{"compound": "LiNbO3-type zinc tin trioxide", "space_group": "R3c", "experiment": "band gap 3.4 eV", "method": "HSE06", "calculated band gap [eV]": 3.1}
{"compound": "CoCr2O7", "space_group": "C2", "method": "GGA-PBE", "calculated band gap [eV]": 0.3}
{"compound": "Bi2AlTe2Br5", "space_group": "P-1", "method": "HSE06", "calculated band gap [eV]": 1.5}
{"compound": "BaSrI3", "space_group": "Cmc21", "method": "HSE06", "calculated band gap [eV]": 0.8}